Simulation summary

4H-SiC with aluminum doping of 10^16.5 cm⁻³ for a growth temperature of 1200 °C and an anion share of 0.9; VASP (PBEsol with hybrid band edges); log10 of the holes per cm³: 14.98; acceptor level: 0.354 eV; supersaturation: -1.10 eV